Calculated properties

Task: estimate the r2SCAN+rVV10 result for the etch step (*O)3SiF + MeOH(g) → (*O)2SiF(OCH3) + *OH (MeOH breaking the Si-O back bond) on amorphous SiO2 with 4.1 OH per nm² (at the Si that starts bonded to F at 1.58, O at 1.60, O at 1.61 and O at 1.63 Å, whose 1.63 Å bond breaks, 1.45 nm² cell) (remark: one patch of a glass that a learned potential made; one site of one small amorphous model; the reference surface relaxed to a lower form; the surface is metastable, as it has a lower form).
Answer: Δμz per cell (surface with adsorbed products − initial surface, z pointing out of the surface) 0.19 e Å

Task: estimate the r2SCAN+rVV10 result for the etch step (*Si)Si(OH)3 + H2O(g) + H2O(g) → *SiH + H2O(g) + Si(OH)4(g) (H2O breaking the last Si-Si back bond, with a second H2O as the proton's relay; once the site has reacted with 2 H2O) on H/Si(111) at a coverage of one H on every top-layer Si atom (1.15 nm² surface cell) (remark: may include the relief of strain in an etched pit).
Answer: outward dipole difference per cell, μ_final − μ_initial, between the surfaces after and before the step, with any gaseous product desorbed -0.15 e Å